First-principles data

According to our DFT code (r2SCAN), (K, Sb)-codoped SnSe (10^18.64 and 10^18 cm⁻³, respectively) grown at 283 °C and an anion share of 1 has a log₁₀ of the free-hole density n$_h$ in cm⁻³ of 19.31, a log10(compensating charge concentration [cm^-3]) of 17.99, a log10 concentration at the solubility limit (at./cm³) of 17.40 and a thermodynamic supersaturation of 0.141 eV. According to VASP (PBEsol with hybrid band edges), Al-doped 4H-SiC (N_Al = 10^18.82 cm⁻³, T$_{growth}$ = 1600 °C, anion share = 1) has a log₁₀ of the free-hole density n$_h$ in cm⁻³ of 16.49, an acceptor ionization energy of 0.354 eV, a log10(compensating charge concentration [cm^-3]) of 15 and a thermodynamic supersaturation of -0.414 eV. At the HSE06 defect energies with mass action level, WSe$_2$ doped to 10^19.83 cm⁻³ with niobium, grown at 900 °C in 10^−3.5 bar of hydrogen with the anion chemical potential a fraction 0.3 of the way from the anion-poor to the anion-rich limit, and subsequently annealed at 425 °C shows a log₁₀ of the free-hole density n$_h$ in cm⁻³ of 19.04 and a thermodynamic supersaturation of -0.645 eV. At the HSE (33% exact exchange) defect energies in mass action level, ZnTe, doped with 10^19.2 cm⁻³ Cu, grown at 850 °C with anion share 1 shows a log₁₀ of the free-hole density n$_h$ in cm⁻³ of 18.58.